When the bcc Mo Σ13 (431)[1̄11] symmetric tilt grain boundary containing Sn (one solute atom per 1.01 nm²) is calculated with RPBE (remark: the same calculation in r2SCAN missed its lab check), the E_seg at the most favorable segregation site, relative to a substitutional site in bulk Mo (negative if bound) is -0.75 eV.
When the Li interstitial in indium aluminum nitride (InAl₇N₈) [Cm] (an ordered alloy) is calculated with r²SCAN, the Bader charge on Li for defect charge state q = +1 is 0.84 e.
When H2 adsorbed on amorphous TiO2 with 4.1 OH per nm², carrying the product of O-H* + Ru(EtCp)2 → O-Ru(EtCp)* + EtCpH (1.46 nm² cell, gas at 10 Pa) is calculated with transition-state theory on optB88-vdW//r2SCAN+rVV10 (remark: not checked against measurements; includes a rearrangement of the surface; one patch of a glass that a learned potential made; the adsorbed molecule has a nearly broken bond), the log10 of the equilibrium fractional coverage of the molecular (non-dissociated) precursor state at 250 °C, ignoring its reactions is -8.7.
When the reaction cyclo[CCCH2CH2CHCHCH2CH]* → cyclo[CCCH2CHCHCHCH2CH]* + H* on Rh(211) is calculated with harmonic transition-state theory on optB88-vdW//rev-vdW-DF2 (remark: the same calculation in rev-vdW-DF2 missed its lab check on barriers), the log10(kf/s⁻¹) at 200 °C is 6.6, the log10(kf/s⁻¹) at 300 °C is 7.7, the log10(kf/s⁻¹) at 400 °C is 8.5 and the log10 of the backward rate constant in site⁻¹ s⁻¹ at 300 °C and unit coverages is 5.9.
When the Al interstitial in B-Ta₂O₅ is calculated with DD-RSH-CAM (remark: this charge state isn't settled), the minimum Al–O interatomic distance in charge state +3 is 1.84 Å and the minimum Al–O interatomic distance in charge state +2 is 1.83 Å.
When interstitial H in amorphous Ga-Zn oxide (Ga:Zn = 2:1) (mean over samples, Fermi level at the conduction band minimum, against ½H2) is calculated with HSE06 (relaxed in HSE06) (remark: a learned potential made the glass; the activation energy is too high, to judge by measurements), the E_f + Em (lowest formation energy, long-range migration barrier), q = +1 is 1.02 eV.
We ran ωB97M-V//ωB97X-D3(BJ) on the gas-phase dissociative electron attachment e⁻ + GeCl2(NCMe) → GeCl2⁻ + MeCN (NCMe: acetonitrile) (remark: not checked against measurements) and found that its 0 K thermochemical threshold energy is -0.94 eV.
We ran r²SCAN on a Ga atom (bonded to 4 O; 3.84 Å from the defect) at interstitial H (charge -1; as a hydroxyl; nearest metals Ga at 2.4 Å, Ga at 2.4 Å, Ga at 2.8 Å, Ga at 3.0 Å and Ga at 3.3 Å) in Ga₂O₃ (amorphous) (remark: such values missed their lab check; a learned potential made the glass; metals trap two of the electrons, and in HSE06 such forms are almost never as stable as charge +1; includes a lasting rearrangement of the glass) and found that its ⁷¹Ga C_Q is 20.9 MHz and its quadrupolar asymmetry is 0.87.
When the Σ35 (513)[11-2] symmetric tilt grain boundary in rock-salt TiC is calculated with GGA-PBEsol (remark: not checked against measurements), the σGB (grain boundary energy) is 2.336 J/m^2.
When a Ga atom (bonded to 4 O; 2.96 Å from the defect) at an O vacancy (charge +2; the missing O was bonded to 2 In and 2 Ga; nearest metals Ga at 2.0 Å, Ga at 2.3 Å, In at 2.5 Å, In at 2.5 Å and Ga at 3.0 Å) in a-InGaZnO₄ (cooling rate 3 K/ps) is calculated with r²SCAN (remark: not checked against measurements; a learned potential made the glass; without the cell's charged background, about 0.2 eV higher per unit of positive charge; with the core hole its sign may differ), the Ga 1s binding energy shift in the initial-state approximation, relative to the Ga mean in the pristine film is 0.19 eV and the defect-induced initial-state shift in the Ga 1s binding energy of the same atom is 0.03 eV.
When o-Hf₀.₅Zr₀.₅O₂ (Pca2₁, polar) ((101) film at +3% biaxial strain, one quasi-random Hf16Zr16O64 cell) is calculated with r2SCAN+rVV10 (remark: not checked against measurements), the a lattice parameter is 5.272 Å, the lattice parameter b is 5.191 Å and the lattice constant c is 5.075 Å.
We ran r2SCAN-D4//ωB97X-D3(BJ) on gaseous MoCl3(PMe3)⁻ (quintet, anion of: trichloro(trimethylphosphine)molybdenum) and found that its singlet–quintet electronic energy gap, E(singlet) − E(quintet) is 0.59 eV and its relative electronic energy of the triplet (quintet = 0) is 0.62 eV.
We ran scalar-relativistic MP2 on a two-atom system of uncharged C and Rh in free space (lowest electronic state found, relative to the separate atoms) (remark: not checked against measurements) and found that its V(r = 0.15 Å) is 8895.3 eV, its V(r = 0.2 Å) is 5251.0 eV, its V(r = 0.25 Å) is 3321.2 eV, its V(r = 0.3 Å) is 2174.6 eV, its V(r = 0.35 Å) is 1474.4 eV and its V(r = 0.4 Å) is 1035.1 eV.
When an N atom (in C3H9AlNO; bonded to 2 H and Al; accepting an H bond from N, donating an H bond to N) of the adsorbed product of the step N-AlMe(OiPr)* + NH3 → N-Al(NH2)(OiPr)* + CH4 (earlier: AlMe2(OiPr) monomer binds at N-H and loses Me as CH4) on AlN(101̄0) surface with every topmost Al capped by one NH₂ and every topmost N by one H (coverage 1.08 per nm²) is calculated with r2SCAN+rVV10 (remark: the product may have lower forms), the minimum N–H bond length is 1.01 Å, the longest N–H bond length is 1.02 Å, the bond length d(N-Al) is 1.82 Å, the H···A distance as acceptor A in N–H···A is 2.20 Å, the d(H···N) of the donated H-bond is 2.20 Å and the Δz above the uppermost heavy atom of the adsorbate-free surface is 1.0 Å.
We ran HSE06 on tetragonal (P42/nmc) HfO2 with Y on 6.25% of the cation sites and F on 3.12% of the anion sites (stress-free, one quasi-random Hf30Y2O62F2 cell) (remark: not checked against measurements; the tetragonal cell is distorted, and is tetragonal only on average; the cell is held, and may deform if free) and found that its mean high-frequency relative permittivity is 4.33.
We ran ωB97M-V/SMD//B3LYP-D4 on the second intermediate in the aqueous cleavage of the Si-O bond of Si(OH)2F-OSiH3 (a cluster model of SiO2) by H3PO4 with H3O⁺ (3 further explicit waters, etchant at 1 mol/L, its parts already together, associative path; at this point: adduct) and found that its WBI of the Si–O bond to the leaving group is 0.52, its IAO partial charge of the central Si is 1.94 e and its IAO-derived partial atomic charge on the O being displaced is -0.85 e.
We ran r2SCAN+rVV10 on one Ar atom on free-standing monolayer 1H-WS2 with two S vacancies, one in each face and as close as they can be (remark: r2SCAN+rVV10 missed its lab check on the few such cases measured) and found that its physisorption binding energy Eb (negative for a bound state) is -0.150 eV.
When substitutional Rh in diamond cubic Si [Fd3̄m] (net spin 1 μB at charge 0 and 0 μB at charge -1) is calculated with r²SCAN (remark: such energies were too low in their lab check), the E_abs for electron photoemission to the conduction band from q = -1 (vertical) is 0.20 eV and the vertical emission energy for radiative hole capture at charge state -1 is 0.57 eV.
When the elementary step CH₃C(CH)N* → CH₂C(CH)N* + H* on Si-terminated MoSi₂(101̄1) (hexagonal phase) is calculated with RPBE//rev-vdW-DF2, the reaction barrier measured from the adsorbed reactant is 1.05 eV.
We ran HISS on trivalent Si (one dangling bond, neighbors Ge, O and Si) near the interface between SiO₂ and (001)-oriented Si₀.₅Ge₀.₅ epitaxially strained to Si (0.7 Å into the Si0.5Ge0.5 from interface 2, total charge +1, reaction: among the atoms of Si-H + H on an anion, a step that breaks O-H and forms H-H) (remark: one path at one site in one model; the H2 is bound to the site; the same calculation in HSE06 missed its lab check) and found that its reaction energy, ΔE is 0.19 eV.
We ran LAK on r2SCAN geometries on an In atom (bonded to 5 O; 3.35 Å from the defect) at interstitial H (charge +1; as a hydroxyl; nearest metals In at 2.7 Å, In at 2.7 Å, In at 2.9 Å, Ga at 2.9 Å and In at 3.0 Å) in a-In-Ga-O (cation ratio In:Ga = 1:1) (remark: such values missed their lab check, which had only other elements; a learned potential made the glass) and found that its ¹¹⁵In NQCC (C_Q) is 231 MHz.
When gaseous Zr(C6H7N2)2(NMe2)2 (C6H7N2 has SMILES CN=c1cccc[n-]1) (from the crystal with space group Fdd2, 2 formula units per primitive cell, hypothetical packing copied from the Ti analogue) is calculated with rev-vdW-DF2, the permanent dipole moment is 1.06 D and the mean distance between bonded zirconium and nitrogen atoms is 2.221 Å.
We ran GGA-PBEsol on Sn-doped t-ZrO₂ (P42/nmc, 12.5% Sn on cation sites) (stress-free, one quasi-random Zr28Sn4O64 cell) (remark: not checked against measurements) and found that its mean high-frequency relative permittivity is 5.48.
We ran ωB97M-V//ωB97X-D3(BJ) on gas-phase negative ion formation via e⁻ + YCl₂I → YCl₂ + I⁻ (remark: not checked against measurements) and found that its 0 K thermochemical threshold energy is 0.89 eV.